Calculated properties

Crystal; Space group; Theory; E_form [eV atom⁻¹]
Cu2DyGe2; I4/mmm; r2SCAN meta-GGA; -0.6
TiGe2O6; P42/mnm; HSEsol; -2.3
Bi31LuCa16O64; Cm; r2SCAN+rVV10; -1.9
InCo5Sc12; Immm; r2SCAN meta-GGA; -0.2
Mo11W12ScO48; Cmmm; r2SCAN+U; -2.2
Ta3AlN; Cmcm; r2SCAN meta-GGA; -0.7
BiLiTe2; R-3m; r2SCAN+rVV10; -0.6
Pd4Mn; I4/m; r2SCAN meta-GGA; -0.3